At the r2SCAN meta-GGA level, ordered CaSe0.2S0.8 (I4/mmm) shows a shear modulus of 42 GPa and a Young's modulus of 101 GPa.